Computed values

| Formula | Space group | Case | Method | Result |
|---|---|---|---|---|
| Rh2Sn3Y2 | C2/m, #12 | - | r²SCAN | elastic stiffness C11 163 GPa; elastic stiffness C12 77.7 GPa; elastic stiffness C13 66.2 GPa; elastic stiffness C22 169 GPa; elastic stiffness C23 98.9 GPa; elastic stiffness C33 161 GPa |
| CsTl2In3F12 | R-3m | - | r²SCAN | calculated minimum direct energy gap 4.62 eV; calculated electronic band gap Eg with SOC included 4.57 eV |
| AuC2N7Sr6 | P21212, #18 | - | r2SCAN shifted to the HSE06 gap | long-wavelength refractive index 2.22; high-frequency relative permittivity 4.95; index of refraction at 589 nm 2.44; Δn (long-wavelength limit) 0.309; birefringence value (Δn) at λ = 589 nm 0.520; photon energy at which the direct absorption coefficient reaches 1 μm⁻¹ 2.49 eV |
| C4H4ClCuN2S | P-1 | - | r2SCAN+rVV10 | ⟨q_Bader⟩(Cu) 0.62 e; ⟨q_Bader⟩(C) 0.46 e; ⟨q_Bader⟩(N) -1.32 e; ⟨q_Bader⟩(H) 0.24 e; ⟨q_Bader⟩(S) -0.08 e; ⟨q_Bader⟩(Cl) -0.71 e |
| BLaNRu | P4/nmm, #129 | - | r²SCAN | avg. Im ε_inter for λ from 800 to 2500 nm 20 |
| Cl6Gd3N | P-1, #2 | Gd-155 Mossbauer data | r²SCAN | mean IS (vs. SmPd3 source) 0.58 mm/s |
| AsClI2Zn3 | Pm, #6 | - | r2SCAN+rVV10 | energy above the convex hull 29 meV atom⁻¹; cohesive energy of the solid 2.41 eV/atom; ρ_calc 4.72 g/cm3; formation energy with SOC -0.637 eV/atom |
| AlPd3Sn4Sr2 | P-4m2, #115 | - | r²SCAN | unscreened Drude plasma energy 4.73 eV; lowest of the three principal unscreened plasma energies 3.52 eV; lowest plasmon excitation energy 12.24 eV; localised surface plasmon Q factor (−ε1/ε2) for 633 nm light 0.32; total solar absorptance of an opaque surface 40 %; visible light transmittance of a 10 nm film 40 % |